Simulation summary

Compound	Space group	Case	Theory	Remark	Result
tetragonal Ca2PdIn	No. 123	neutral calcium monovacancy, 32-atom cell, from the pure elements	HSE06	doubtful: it includes the strain energy of another functional's geometry	defect formation energy 1.0 eV
CuGa4Al	I4/mcm	Sn substituting for Al, 1 in 4	r²SCAN	-	substitutional energy 0.9 eV
triclinic La8Bi2SbAs3Te2	No. 2	-	PBEsol	-	V/N 32 Å³/atom
Y2Cu2In	C2/m	-	r²SCAN	-	V/N 21 Å³/atom